Computed values

formula & symmetry & functional & result \\
\hline
As3GeTh4 & Pm-3m & DFT (r2SCAN) & plasma energy ħω_p (r2SCAN) 4.40 eV; r2SCAN square-wire resistivity ρ (w = 8 nm, T = 300 K) 30.4 uOhm cm; phonon-limited electrical resistivity at 77 K from the Ziman formula 3.37 uOhm cm; τ_Drude (300 K, r2SCAN) 13.7 fs; temperature coefficient of resistivity (TCR) due to electron-phonon scattering at 300 K, calculated with r2SCAN 0.352 % per K; resistivity anisotropy ρ_max/ρ_min (r2SCAN) 1.00 \\
Hf5N5Sc & C2/m & DFT (r2SCAN) & plasma energy ħω_p (r2SCAN) 4.12 eV; r2SCAN square-wire resistivity ρ (w = 8 nm, T = 300 K) 48.7 uOhm cm; electrical resistivity due to phonon scattering at 77 K, calculated with Ziman's formula and the r2SCAN functional 4.10 uOhm cm; τ_Drude (300 K, r2SCAN) 8.3 fs; temperature coefficient of the phonon-limited resistivity at 300 K 0.426 % per K; resistivity anisotropy ρ_max/ρ_min (r2SCAN) 1.33 \\
H4NdZr & P4/mmm & DFT (r2SCAN) & plasma energy ħω_p (r2SCAN) 3.71 eV; r2SCAN square-wire resistivity ρ (w = 8 nm, T = 300 K) 27.0 uOhm cm; electrical resistivity due to phonon scattering at 77 K, calculated with Ziman's formula and the r2SCAN functional 2.59 uOhm cm; τ_Drude (300 K, r2SCAN) 19.1 fs; temperature coefficient of the phonon-limited resistivity at 300 K 0.398 % per K; resistivity anisotropy ρ_max/ρ_min (r2SCAN) 1.10 \\
ordered Cu2Te2.5Se0.5 & Pmmn & DFT (r2SCAN) & plasma energy ħω_p (r2SCAN) 3.16 eV; r2SCAN square-wire resistivity ρ (w = 8 nm, T = 300 K) 66.7 uOhm cm; phonon-limited electrical resistivity at 77 K from the Ziman formula 17.50 uOhm cm; τ_Drude (300 K, r2SCAN) 6.2 fs; temperature coefficient of resistivity (TCR) due to electron-phonon scattering at 300 K, calculated with r2SCAN 0.342 % per K; resistivity anisotropy ρ_max/ρ_min (r2SCAN) 2.30 \\